crystal, case, theory, result
the first transition state in the aqueous cleavage of the Ti-O bond of TiF3-OSi(OH)3 (a cluster model of a silicate of Ti) by HF2⁻, "3 further explicit waters, etchant at 1 mol/L, a path on which the metal first binds the new group; at this point: Ti-F forms and H transfer", ωB97M-V/SMD//B3LYP-D4, Wiberg bond index (WBI) for the Ti-O bond to the departing group 0.93; charge of the central Ti in Knizia's intrinsic atomic orbital scheme 1.65 e; net atomic charge of the leaving O from IAO population analysis -0.88 e; WBI of the forming Ti–F bond 0.06
"transition state 2 of the aqueous-phase Ti(OH)3-OTi(OH)3 + H3PO4 reaction (Ti–O scission, cluster model of TiO2)", "2 further explicit waters, etchant at 1 mol/L, a path on which the metal first binds the new group; at this point: Ti-O breaks", ωB97M-V/SMD//B3LYP-D4, Wiberg bond index (WBI) for the Ti-O bond to the departing group 0.07; charge of the central Ti in Knizia's intrinsic atomic orbital scheme 1.54 e; net atomic charge of the leaving O from IAO population analysis -0.70 e